With TASK, we obtain for defect complex of an oxygen vacancy and an added hydrogen atom near the a-Al₂O₃/a-SiO₂ heterointerface (1.2 Å deep in a-Al₂O₃, measured from interface 2) (remark: one site in one model; a metastable level in HSE06; the same calculation in HSE06 missed its lab check) a thermodynamic charge-state transition energy (+1/0) measured from the valence band top of amorphous Al₂O₃ of 4.62 eV and a thermodynamic charge-state transition energy (0/-1) measured from the valence band top of amorphous Al₂O₃ of 2.89 eV.